Simulation summary

| crystal | space group | case | functional | remark | result |
|---|---|---|---|---|---|
| S3 Se1 Te1 Zn5 | Imm2, orthorhombic | - | LDA | - | conduction-band effective mass 0.13 m₀ |
| B2 TiCo | Pm-3m | +1% biaxial strain in the (110) plane | PBEsol | - | magnetization M 0.4 Bohr magnetons per atom |
| B2 O6 Pt1 Sr1 | R-3, rhombohedral | at 2 GPa | HSE06 | - | theoretical bandgap energy 4.1 eV |
| Cu1 S2 Y1 | P3m1, trigonal | - | PET-OMAD-S (machine-learned potential) | - | K<sub>0</sub> 82 GPa |
| Mo1 Ti4 | C2/m, monoclinic | - | EAM (force field) | - | K<sub>0</sub> 124 GPa |
| Sr3ZrAl2O9 | P-3m1 | - | PBEsol | - | elastic modulus C<sub>33</sub> 263.1 GPa; elastic modulus C<sub>44</sub> 91.77 GPa; Poisson's ratio (Hill) 0.267; polycrystalline P-wave velocity 7.310 km s⁻¹; polycrystalline transverse sound velocity 4.124 km s⁻¹; θ<sub>D</sub> from elastic constants 598.7 K |
| Rh1 W1 | Pmma, orthorhombic | - | r²SCAN | - | density of electronic states g(E) within roughly 0.2 eV on either side of the Fermi level 0.712 states/eV per atom; Fermi-surface average of v<sub>F</sub> 5.394 10⁵ m/s; Voigt–Reuss–Hill shear modulus 153.2 GPa; Young's modulus (Voigt–Reuss–Hill average) 395.3 GPa; Poisson's ratio (Hill) 0.290; polycrystalline P-wave velocity 5.640 km s⁻¹ |
| Au1 Cu1 Rb2 Se2 | C2/m, monoclinic | -1% uniaxial strain parallel to [100] | PET-MAD-S 1.6 (machine-learned potential) | - | strain energy per atom 0.293 meV/atom; axial stress under uniaxial loading (tensile positive) -0.272 GPa |
| orthorhombic copper germanium selenide | Imm2, orthorhombic | +0.5% (010) biaxial strain | WC | - | density of electronic states g(E) within roughly 0.2 eV on either side of the Fermi level 0.166 states/eV per atom |
| Cu1 Ir3 | R-3m, rhombohedral | - | LDA | - | volume 13 Å3/atom |
| K1 Mg1 O2 Rb1 | I4mm, tetragonal | - | HSE06 | - | theoretical minimum direct band gap 2.138 eV |
| Ca3 Mg2 Se6 Sr1 | C2, monoclinic | - | r²SCAN | - | heat of formation -2.0 eV atom⁻¹ |
| B2 Cu1 Fe1 Sr1 | I-4m2, tetragonal | - | HSE06 | - | magnetization M 0.4 Bohr magnetons per atom |
| Si1 Ta1 | P-6m2, hexagonal | - | PBEsol | - | lowest optical-branch frequency at the BZ center (negative for an imaginary mode) 231.8 cm^-1 |
| Ca2AuCuP2 | P-6m2 | +0.5% biaxial strain in the (10-10) plane | SevenNet-0 (machine-learned potential) | without LO-TO splitting | highest optical phonon frequency at Γ 310 cm^-1 |
| Cu1 La1 Mg1 Zn1 | F-43m, cubic | with the lattice vectors of MgScCuZn | PBEsol | - | bulk resistivity at room temperature 22 μΩ-cm |